CdF₆LiMn (space group C2/c, no. 15) / PBE+U / E_f -2.79 eV/atom
O₆Pb₂SnTi (space group Fm3̄m, no. 225) / GGA-PBEsol / E_f -1.89 eV/atom
GeSb₂Se₄ (space group R3̄m, no. 166) / GGA-PBEsol (remark: doubtful: it includes the strain energy of another functional's geometry) / E_f -0.09 eV/atom
Ti3NbN4 (space group P4/mmm) / revPBE / E_f -1.64 eV/atom
Mn₂Ni₅Pt (space group P4/mmm, no. 123) / GGA-PBE (remark: doubtful: it includes the strain energy of another functional's geometry) / E_f -0.15 eV/atom
BiSbSeTe₂ (space group R3m, no. 160) / DFT-LDA (remark: doubtful: it includes the strain energy of another functional's geometry) / E_f -0.22 eV/atom
S₄VZr (space group P3̄m1, no. 164) / DFT-LDA (remark: doubtful: it includes the strain energy of another functional's geometry) / E_f -1.26 eV/atom
β-SeSn / rev-vdW-DF2 / E_f -0.47 eV/atom; vs expt.: formation enthalpy -94.5 kJ/mol (β, 298 K)
Zn2HfSnO6 (space group R3) / r²SCAN (remark: doubtful: it includes the strain energy of another functional's geometry) / E_f -2.36 eV/atom
AlAsPTl (space group Pmm2, no. 25) / PET-OMat-S (machine-learned potential) / E_f -0.16 eV/atom
Pb₅Si₃ (space group R3m, no. 160) / PET-OMat-S (machine-learned potential) / E_f 0.43 eV/atom
Ga2AlP3 (space group P3m1) / r²SCAN / E_f -0.59 eV/atom